tetragonal BiBaLi (space group P4/nmm) by SevenNet-l3i5 (machine-learned potential) -> bulk modulus B0 28 GPa
trigonal Cd2Pd2MgBa (space group P-3m1), with the lattice vectors of BaMgPd2Zn2 by DFT (r2SCAN) -> avg. NN distance rNN 2.761 angstrom, mean distance between the cadmium site and the 7 closest atoms 2.738 angstrom